| crystal | symmetry | system | method | remark | result | measured |
|---|---|---|---|---|---|---|
| monoclinic ZrGa₂Al₃ | C2/c, no. 15 | (001) face, 15.6 Å slab | HSE12s | - | theoretical band gap 0.0 eV | - |
| orthorhombic Ba₂CdAsBi | Cmc2₁, no. 36 | (110) face, 4.6 Å slab | PET-OMAD-S (machine-learned potential) | - | surface energy 0.5 J/m2 | - |
| tetragonal MnPt₂Ag | P4/mmm, no. 123 | neutral antisite Pt on the Ag sublattice, 32 atoms per supercell, pure elements as reference | DFT (r2SCAN) | - | formation energy 0.0 eV | - |
| monoclinic Ba₃In₂Bi₄ | C2/m, no. 12 | (010) face, 7.4 Å slab | optB88-vdW | - | ionization energy 3.6 eV | - |
| rhombohedral In₃Ga₅P₆As₂ | R3m, no. 160 | neutral vacancy on the In sublattice (site 2 of 3), 48 atoms per supercell, pure elements as reference | MACE-MPA-0 (machine-learned potential) | - | formation energy 2.9 eV | - |
| SbAsS3 | Pnma | Pb substituting for Sb, 1 in 8 | PET-MAD-S 1.6 (machine-learned potential) | doubtful: it includes the strain energy of another functional's geometry | substitution energy -0.6 eV | - |
| tetragonal LaRuIrAs₂ | I4̄m2, no. 119 | - | rVV10+SOC | - | theoretical band gap 0.0 eV | - |
| monoclinic Ge₅Si | P2₁/m, no. 11 | (010) face, H-capped slab of thickness 4.0 Å | SCAN | - | ionization energy 5.1 eV | - |
| UAu2 | P6/mmm | (10-10) surface, 16.6 Å film | GAM | not the ground state | theoretical band gap 0.0 eV | - |
| zinc orthosilicate-V | Imma, no. 74 | Pb replacing Zn (site 3 of 3), 1 out of 8 | r2SCAN-L | - | theoretical widest gap near the Fermi level 2.096 eV; theoretical gap between filled and empty levels 2.096 eV | undoped Zn2SiO4 (willemite, R-3): band gap 5.4 eV |
| SrAsH | P21/m | (110) surface, 6.3 Å film | BEEF-vdW | doubtful: it includes the strain energy of another functional's geometry | surface energy 0.4 J/m2 | - |
| hexagonal CrCo₇ | P6̄m2, no. 187 | neutral vacancy on the Co sublattice (site 2 of 3), 24-atom host supercell, Co-rich regime | PET-OMat-S (machine-learned potential) | - | formation energy 1.8 eV | - |